Calculated properties

an isolated Rh adatom at the A-type step (square microfacet) of Pd(111) was studied in transition-state theory on RPBE with PBEsol's prefactor (remark: the same calculation in r2SCAN+rVV10 missed its lab check on barriers; the adatom is metastable, as it's lower once it enters or rearranges the surface; the slab's magnetism may be an artefact; the prefactor is assumed, and may be tenfold off; only a scale, as the barrier is under 3 kT), where its rate per path of descending the step by exchange (250 °C) equals 2.5e+11 s⁻¹ and its rate per path of descending the step by exchange (400 °C) equals 4.1e+11 s⁻¹. an isolated Pt adatom at the A-type step (square microfacet) of Au(111) was studied in transition-state theory on PBEsol with r2SCAN+rVV10's prefactor (remark: the same calculation in r2SCAN+rVV10 missed its lab check on barriers; the prefactor is assumed, and may be tenfold off; only a scale, as the barrier is under 3 kT), where its rate per path of descending the step by exchange (25 °C) equals 3e+11 s⁻¹, its rate per path of descending the step by exchange (100 °C) equals 4.2e+11 s⁻¹, its rate per path of descending the step by exchange (250 °C) equals 6.2e+11 s⁻¹ and its rate per path of descending the step by exchange (400 °C) equals 7.7e+11 s⁻¹. a single Sb adatom at an A step (with a square microfacet) of Ni(111) was studied in transition-state theory on RPBE (remark: the same calculation in r2SCAN+rVV10 missed its lab check on barriers; the prefactor is assumed, and may be tenfold off), where its rate per path of descending the step by exchange (25 °C) equals 3.4e+06 s⁻¹, its rate per path of descending the step by exchange (100 °C) equals 4.6e+07 s⁻¹, its rate per path of descending the step by exchange (250 °C) equals 9.3e+08 s⁻¹ and its rate per path of descending the step by exchange (400 °C) equals 4.9e+09 s⁻¹.